DFT results

When the GaAs/Al0.75Ga0.25As0.5625P0.4375 interface, coherently strained to (001)-oriented GaAs is calculated with HSE06 with spin–orbit coupling, the conduction band offset (Al0.75Ga0.25As0.5625P0.4375 relative to GaAs) is 0.0151 eV, the valence band offset (GaAs relative to Al0.75Ga0.25As0.5625P0.4375) is 0.577 eV, the calculated energy gap of GaAs is 1.30 eV and the calculated energy gap of Al0.75Ga0.25As0.5625P0.4375 is 1.90 eV.
When the InxGa1−xSb (x = 0.3125)/InxAl1−xSb (x = 0.375) interface, coherently strained to (001)-oriented In0.25Al0.75Sb is calculated with HSE06 with spin–orbit coupling, the conduction band offset (In0.375Al0.625Sb relative to In0.3125Ga0.6875Sb) is 0.729 eV, the valence band offset (In0.3125Ga0.6875Sb relative to In0.375Al0.625Sb) is 0.264 eV, the calculated energy gap of In0.3125Ga0.6875Sb is 0.255 eV and the calculated energy gap of In0.375Al0.625Sb is 1.25 eV.
We ran a dielectric-dependent hybrid with spin–orbit coupling on the KNbO3/LaGaxSc1−xO3 (x = 0.25) interface, coherently strained to (001)-oriented LaScO3 (remark: this method failed a lab check: barrier for electrons) and found that its conduction band offset (LaGa0.25Sc0.75O3 relative to KNbO3) is 3.30 eV.
We ran HSE06 with spin–orbit coupling on the InxGa1−xAs (x = 0.625)/InxAl1−xAs (x = 0.25) interface, coherently strained to (001)-oriented InP and found that its conduction band offset (In0.25Al0.75As relative to In0.625Ga0.375As) is 0.881 eV, its valence band offset (In0.625Ga0.375As relative to In0.25Al0.75As) is 0.337 eV, its calculated energy gap of In0.625Ga0.375As is 0.536 eV and its calculated energy gap of In0.25Al0.75As is 1.75 eV.
We ran a dielectric-dependent hybrid with spin–orbit coupling on the β-(InxGa1−x)2O3 (x = 0.125)/β-AlGaO3 interface, coherently strained to (010)-oriented β-Ga2O3 and found that its conduction band offset (β-AlGaO3 relative to β-In0.25Ga1.75O3) is 1.29 eV, its calculated energy gap of β-In0.25Ga1.75O3 is 4.85 eV and its calculated energy gap of β-AlGaO3 is 6.12 eV.
When CdTe/CdSe0.1875Te0.8125 on CdTe(110) is calculated with HSE06 with spin–orbit coupling, the conduction band offset (CdSe0.1875Te0.8125 relative to CdTe) is -0.236 eV, the valence band offset (CdTe relative to CdSe0.1875Te0.8125) is 0.0613 eV, the calculated energy gap of CdTe is 1.27 eV and the calculated energy gap of CdSe0.1875Te0.8125 is 1.09 eV.
When the In0.1875Al0.1875Ga0.625N/GaN interface, coherently strained to (0001)-oriented ZnO is calculated with HSE06 with spin–orbit coupling, the conduction band offset (GaN relative to In0.1875Al0.1875Ga0.625N) is 0.216 eV, the calculated energy gap of In0.1875Al0.1875Ga0.625N is 2.85 eV and the calculated energy gap of GaN is 3.04 eV.
When the InxGa1−xAs (x = 0.6875)/InAs1−xSbx (x = 0.5) interface, coherently strained to (001)-oriented GaSb is calculated with HSE06 with spin–orbit coupling, the conduction band offset (InAs0.5Sb0.5 relative to In0.6875Ga0.3125As) is 0.282 eV, the valence band offset (In0.6875Ga0.3125As relative to InAs0.5Sb0.5) is -0.371 eV, the calculated energy gap of In0.6875Ga0.3125As is 0.163 eV and the calculated energy gap of InAs0.5Sb0.5 is 0.0744 eV.
When the AlAs1−xSbx (x = 0.75)/AlxGa1−xSb (x = 0.875) interface, coherently strained to (001)-oriented GaSb is calculated with HSE06 with spin–orbit coupling, the conduction band offset (Al0.875Ga0.125Sb relative to AlAs0.25Sb0.75) is 0.180 eV, the valence band offset (AlAs0.25Sb0.75 relative to Al0.875Ga0.125Sb) is -0.167 eV, the calculated energy gap of AlAs0.25Sb0.75 is 1.38 eV and the calculated energy gap of Al0.875Ga0.125Sb is 1.39 eV.
When the Si1−xGex (x = 0.875)/Ge1−xSnx (x = 0.0625) interface, coherently strained to (001)-oriented Ge0.9375Sn0.0625 is calculated with HSE06 with spin–orbit coupling, the conduction band offset (Ge0.9375Sn0.0625 relative to Si0.125Ge0.875) is -0.122 eV, the valence band offset (Si0.125Ge0.875 relative to Ge0.9375Sn0.0625) is -0.0897 eV, the calculated energy gap of Si0.125Ge0.875 is 0.694 eV and the calculated energy gap of Ge0.9375Sn0.0625 is 0.482 eV.
When the Si/Si1−xGex (x = 0.40625) interface, coherently strained to (001)-oriented Si0.25Ge0.75 is calculated with HSE06 with spin–orbit coupling, the conduction band offset (Si0.59375Ge0.40625 relative to Si) is 0.340 eV, the valence band offset (Si relative to Si0.59375Ge0.40625) is -0.195 eV, the calculated energy gap of Si is 0.627 eV and the calculated energy gap of Si0.59375Ge0.40625 is 0.772 eV.
We ran HSE06 with spin–orbit coupling on the ZnxCd1−xSe (x = 0.5)/Cd0.625Mg0.375S0.5625Se0.4375 interface, coherently strained to (001)-oriented InP and found that its conduction band offset (Cd0.625Mg0.375S0.5625Se0.4375 relative to Zn0.5Cd0.5Se) is 0.153 eV, its valence band offset (Zn0.5Cd0.5Se relative to Cd0.625Mg0.375S0.5625Se0.4375) is 0.535 eV, its calculated energy gap of Zn0.5Cd0.5Se is 1.75 eV and its calculated energy gap of Cd0.625Mg0.375S0.5625Se0.4375 is 2.44 eV.